Crystal, Symmetry, Theory, Formation enthalpy [eV per atom]
B19 WIr, Pmma, LDA, -0.33